{"formula": "melt-quenched amorphous InGaZnO4 (quench rate 270 K/ps)", "case": "O atom (bonded to 1 Ga and 2 Zn at 1.91 to 2.01 Å), defect-free, quenched sample 6", "xc": "r²SCAN", "remark": "such values missed their lab check; a learned potential made the glass; the sign means little, as η is near 1", "quadrupole coupling C_Q of ¹⁷O [MHz]": -2.99, "field-gradient asymmetry η": 0.92}